First-principles data

[PBEsol+U] TaVO5 [#62], Hf substituting for vanadium (Hf(V)), 1 out of 4 (remark: doubtful): net spin moment of the cell = 0.151 μB, largest spin moment on one atom = 0.029 μB
[r2SCAN+rVV10] ZrIBr2 [#38], Se substituting for Br (Se(Br)) (site 1 of 3), 1 out of 16: substitution energy = 0.41 eV
[DFT-LDA] Ca8As5Se [#82], Si substituting for As (Si(As)) (site 1 of 2), 1 out of 10: density of states within about 0.4 eV of the Fermi level = 0.384 states/eV per atom
[HSE06 hybrid DFT] W2Ru5Co [#38], Ta substituting for W (Ta(W)) (site 1 of 2), 1 out of 8: density of states within about 0.4 eV of the Fermi level = 0.674 states/eV per atom
[DFT (PBEsol)] CaY2Te3 [#164], (11-20) surface, 4.4 Å thick film: surface energy = 0.70 J/m2
[r2SCAN meta-GGA] TiNbMo4 [#65], (100) surface, 8.9 Å thick film: surface energy = 2.75 J/m2
[DFT (PBEsol)] GdCu4Ga [#216]: volume = 14.5 Å³/atom
[MS0] cubic BaSnO3 [Pm-3m], W substituting for Sn, 1 in 8 (remark: doubtful: it includes the strain energy of another functional's geometry): substitution energy = 0.28 eV